Fr2TlYI6 (Fm-3m) | r²SCAN+rVV10 | electron effective mass m* 1.00 m_e
monoclinic K2TcI4Cl2 (No. 12) | r²SCAN+rVV10 | electron effective mass m* 6.40 m_e